First-principles data

* AlNbO4 (F-43m): PBEsol polycrystalline Poisson's ratio ν (Hill average) 0.401, longitudinal sound speed in the polycrystalline material 7.581 km/s, transverse elastic wave velocity in the polycrystal 3.081 km/s, Debye characteristic temperature from elastic data 361.6 K
* ordered InP0.5As0.25Sb0.25 (P3m1): vdW-DF2 bulk modulus B0 38 GPa
* Rh2MnAl (P4/mmm): WC magnetic moment 1.01 μB per atom
* YTiN (P4/nmm): rSCAN calculated VBM–CBM gap 0.00 eV
* ordered CuAlSTe0.5Se0.5 (P1): PBEsol lowest q = 0 optical phonon frequency ν_opt (minus sign if imaginary) 68.35 cm^-1
* CaLa2Zn (P4/mmm), (100) in-plane biaxial strain of +0.8%: MS-PBEl density of states within about 0.2 eV of the Fermi energy 1.074 states/eV per atom, average Fermi velocity 2.482 10⁵ m/s, E_strain 0.473 meV/atom, average in-plane stress (tensile positive) 0.365 GPa
* CdHg3Zn2S6 (P3m1): PET-MAD-S 1.6 (machine-learned potential) bulk modulus B0 61 GPa
* TiNiCuAl (F-43m): vdW-DF-C09 lowest q = 0 optical phonon frequency ν_opt (minus sign if imaginary) 142.2 cm^-1
* zinc-blende InN: r2SCAN polycrystalline Poisson's ratio ν (Hill average) 0.325, longitudinal sound speed in the polycrystalline material 5.588 km/s, transverse elastic wave velocity in the polycrystal 2.843 km/s, Debye characteristic temperature from elastic data 379.1 K [lab value: InN (wurtzite, P63mc): Debye temperature 660 K (calorimetric, calorimetry)]
* RbKNb2O6 (I4mm): MACE-MPA-0 (machine-learned potential) heat of formation -2.56 eV atom⁻¹
* ZnCuGaAl (Cmme): PBEsol room-temperature resistivity 6.7 micro-ohm cm
* beta-MoGe2 (I4/mmm), -0.8% uniaxial strain along [001]: PBEsol calculated VBM–CBM gap 0.00 eV [lab value: unstrained MoGe2 (phase not stated): band gap 0 eV (metallic, no gap)]
* GeSi7C8 (F-43m): r2SCAN hole effective mass mh* harmonically averaged over directions 0.483 m_e
* Ca2SF2 (P-3m1), shear strain of +1.5% between the [0001] and [1-100] directions: AM05 E_strain 0.603 meV/atom, shear stress τ 0.746 GPa
* Cs2InCl5 (I4mm): HLE16 me* 1.21 m_e
* Ba2OS (R-3m): HSEsol calculated VBM–CBM gap 2.90 eV